an adlayer of CH3 on Al/Cu-terminated θ-CuAl2(101), 1.41 nm² cell by optB88-vdW//rev-vdW-DF2 (remark: not checked against measurements; at best metastable in rev-vdW-DF2) => average adsorption energy per adsorbate at a coverage of 8.5 nm⁻² (negative if bound) -1.91 eV, average adsorption energy per adsorbate at a coverage of 9.9 nm⁻² (negative if bound) -1.79 eV
adsorbed AlCl on the (100) surface of rhodium, cell cross-section 1.16 nm^2 by rev-vdW-DF2 (remark: not checked against measurements; lies above a mixture of thinner and denser layers in rev-vdW-DF2) => average adsorption energy per adsorbate at a coverage of 3.4 nm⁻² (negative if bound) -3.86 eV, average adsorption energy per adsorbate at a coverage of 5.2 nm⁻² (negative if bound) -3.89 eV, average adsorption energy per adsorbate at a coverage of 12.0 nm⁻² (negative if bound) -3.21 eV
adlayer of iPr-dad on Al-terminated NiAl(100), 1.49 nm² cell, iPr-dad: 1,4-diisopropyl-1,4-diazabutadiene by rev-vdW-DF2 (remark: not checked against measurements) => average adsorption energy per adsorbate at a coverage of 0.7 nm⁻² (negative if bound) -4.05 eV, average adsorption energy per adsorbate at a coverage of 1.3 nm⁻² (negative if bound) -4.02 eV, average adsorption energy per adsorbate at a coverage of 2.0 nm⁻² (negative if bound) -3.59 eV